DFT results

Compound	Case	Method	Remark	Activation energy from the adsorbed reactant [eV]
the reaction (CH3)3CNH2* → CH3C(CH2)(CH3)NH2* + H* on Rh(111) precovered with 1.3 hfac per nm²	1.57 nm² cell, hfac: hexafluoroacetylacetonate	r²SCAN+rVV10//rev-vdW-DF2	the same calculation in rev-vdW-DF2 missed its lab check on clean surfaces' barriers; the slab's lower magnetic state isn't used	0.64
the reaction Ir(hfac)(CO)2* → Ir(hfac)(CO)* + CO* on Ir(211) precovered with 7.7 NH per nm²	1.82 nm² cell, hfac: hexafluoroacetylacetonate	r²SCAN+rVV10//rev-vdW-DF2	the same calculation in rev-vdW-DF2 missed its lab check on clean surfaces' barriers; an adsorbed state may be short-lived; it may split as it lands; the top lies below the separated reactants or products	-0.05